DFT results

Hf₃Au (Pm3̄n) / HSE06 / calculated band gap 0.00 eV
Ba2GaAl (R3m) / PBEsol (remark: doubtful) / phonon-limited resistivity at 300 K 79.3 μΩ cm
NaCuHgSnSSe₃ (P1) / HSE06 / volume 26.7 Å³/atom
dipotassium hexafluorotitanate (Fm3̄m) / PBEsol / onset of strong absorption (10 per μm) 5.290 eV / reflectance at 589 nm 5.429 % / refractive index at 589 nm 1.608 / extinction coefficient at 589 nm 0.000 / refractive index at 193 nm 1.601 / extinction coefficient at 193 nm 0.356; vs lab value: K2TiF6 (P-3m1): refractive index 1.475 (at 589 nm)